Computed values

ωB97M-V//ωB97X-D3(BJ) gives gaseous TaF4(NH3) (name: amminetetrafluorotantalum) (remark: not checked against measurements) an adiabatic ionization energy of 6.48 eV. r2SCAN with spin–orbit coupling gives YCuIn [P-62m] (r2SCAN structure) a mean Fermi velocity of 5.62 ×10⁵ m/s. LAK on r2SCAN geometries predicts that an In atom (bonded to 5 O and 1 H; to 6 O without the defect; 2.18 Å from the defect) at an O vacancy holding two H (charge +2; as one H on metal and a hydroxyl; the missing O was bonded to 4 In; nearest metals In at 2.1 Å, In at 2.2 Å, In at 2.3 Å, In at 2.6 Å and In at 3.6 Å) in amorphous In-Ga oxide (In:Ga = 2:1) (remark: such values missed their lab check, which had only other elements; a learned potential made the glass; the sign means little, as η is near 1) has a quadrupole coupling C_Q of ¹¹⁵In of 217 MHz. LAK with a full core hole on r2SCAN geometries predicts that an O atom (of a hydroxyl; neighbours Zn at 2.03 Å (which has 5 O), In at 2.11 Å (6 O), Zn at 2.23 Å (6 O); H at 0.967 Å; 0.97 Å from the defect) at interstitial H (charge +1; as a hydroxyl; nearest metals Zn at 2.4 Å, In at 2.4 Å, Zn at 2.5 Å, Zn at 2.7 Å and Zn at 2.7 Å) in a-In–Ga–Zn–O with cation ratio In:Ga:Zn = 1:3:2 (convolved with a 1 eV broadening function, energies calibrated on the observed peak of ZnO) (remark: not checked against measurements; a learned potential made the glass) has a peak cross-section of the O K-edge absorption (1st of 3 peaks) of 1.24 Mb, a peak cross-section of the O K-edge absorption (2nd of 3 peaks) of 0.98 Mb and a peak cross-section of the O K-edge absorption (3rd of 3 peaks) of 0.81 Mb. harmonic transition-state theory on r2SCAN+rVV10//rev-vdW-DF2 predicts that the dissociation of adsorbed MoBr3 into adsorbed MoBr2 and Br on Mo/N-terminated β-Mo2N(001) (remark: the same calculation in rev-vdW-DF2 missed its lab check on barriers; no saddle, as the path falls straight to the products; a reactant or product has no intact minimum) has a log10 of the backward rate constant in s⁻¹ (300 °C, per site at unit coverages) of 6.8. B3LYP-D4/C-PCM with no outer waters predicts that [Ru(HPO4)(H2O)5]⁺(aq) (octahedral, doublet, ligand bound by 1 phosphoryl O, protonated at phosphoryl O; ligand, in any protonation state: phosphate) has a highest harmonic wavenumber of 3791 cm-1. r2SCAN on r2SCAN+rVV10 geometries predicts that one CH4 molecule in P-doped silica glass (PSG, atomic P/Si = 1/8, Si32P4O74 supercell) (deepest energy well in a single cell, centered 3.07 Å from the closest atom of the undisturbed matrix, with a closest contact of 2.73 Å between H and O) (remark: not checked against measurements; the glass is a bond-switching model) has a solution energy (from the free gas, negative if bound) of -0.04 eV. r2SCAN-D4//ωB97X-D3(BJ) predicts that the gas-phase ligand-exchange reaction NbCl5 + SiH2Cl2 → NbHCl4 + SiHCl3 (remark: not checked against measurements) has a reaction enthalpy at 298 K of 17.4 kJ/mol. RPA@PBEsol//r2SCAN+rVV10 gives the reaction 1/2 H2(g) → H(surface) on initially unpassivated, dimerized germanium (100) in the buckled p(2×2) structure, after adsorbing 12.5 hydrogen atoms per nm² (1.28 nm^2 surface supercell) (remark: r2SCAN+rVV10 missed its lab check on metals; a rebuilt layer, which a real surface needn't reach) a mean reaction energy (from zero up to this coverage) of -0.21 eV. rev-vdW-DF2 predicts that ring-C5 adsorbed on Mo(110) (ring-C5: a ring of bare carbon atoms) (remark: this method missed its lab check) has a formation energy (against CH4(g) and H2(g)) of 6.97 eV. r2SCAN+rVV10 predicts that RuO4 adsorbed on 4H-SiC(0001), with one OH on each top Si atom (coverage 1.02 per nm², intact) (remark: the gap nearly closes, so it's sensitive to the cell and method; an idealized termination) has a deformation energy of the surface of 0.03 eV, a deformation energy of the adsorbate of 0.01 eV, an interaction energy of the deformed adsorbate and surface of -0.44 eV, a nonlocal dispersion term of the adsorption energy of -0.23 eV, a zero-point energy change on adsorption of 0.02 eV and a highest harmonic wavenumber of the adsorbate of 985 cm-1. r2SCAN with HSE06 band edges gives the B_Zr defect in polar orthorhombic zirconium oxide (remark: this method missed its lab check) a lowest stable charge of -1 e. r2SCAN-D4//PBE0-D3(BJ) gives the gas-phase reaction SiMe3(NH2) → SiMe2(NH2) + Me a bond dissociation enthalpy at 298 K of 350.6 kJ/mol. CCSD(T)//PBE0-D3(BJ) predicts that the gas-phase reaction TeH(NEtMe) → Te + HNEtMe (remark: not checked against measurements; the products need a change of spin) has an activation enthalpy at 298 K (one step) of 129.2 kJ/mol. PBEsol on rescaled r2SCAN geometries predicts that an unsupported 1.46-nm-thick nanosheet with (100) faces, made of AlPt [P2_13, no. 198] (12 atomic layers thick, both Al/Pt surface layers 0.92 Å above the subsurface Al/Pt layer as cut) (remark: not checked against measurements) has an excess energy over the bulk crystal (0 K) of 0.204 eV/atom and an excess energy per nominal surface area (0 K) of 1.66 J/m². ωB97M-V/C-PCM//B3LYP-D4 predicts that the breaking of the W-O bond in a cluster model of WO3, WO2(OH)-OWO2OH, on reaction with HF2⁻ in the aqueous phase (3 added explicit waters, c(etchant) = 1 mol/L, via initial addition of the new group to the metal) (remark: this method missed its lab check; in ωB97M-V/SMD it lies below a neighboring minimum, so is no barrier from that side; includes the metal's uptake of water; the metal may hold too few waters; forms with a further bridge, which can be much lower, were left out) has a Gibbs energy of the first transition state relative to the separated reactants (W-F forms, 25 °C) of -75.6 kJ/mol and a Gibbs energy of the third transition state relative to the separated reactants (W-O breaks, 25 °C) of -75.3 kJ/mol.